Calculated properties

compound & symmetry & case & theory & remark & result \\
\hline
A15 Ta3Au & - & substitutional Ti impurity at the Au site, 1 of 8 replaced & v2-sregTM & - & density of states within about 0.4 eV of the Fermi level 1.019 states/eV per atom \\
SrAlNbO5 & C2/c, #15 & substitutional Sn impurity at the Nb site, 1 of 4 replaced & HSE & doubtful: it includes the strain energy of another functional's geometry & substitution energy 7.17 eV \\
TaMo6 & R-3 & (11-20) surface, 17.6 Å film & GGA-PBEsol & - & calculated band gap 0.00 eV \\
La5NS4 (110) surface & I4/mmm, #139 & 8.6 Å thick film & r2SCAN+SOC & doubtful: it includes the strain energy of another functional's geometry & surface energy 0.53 J/m2 \\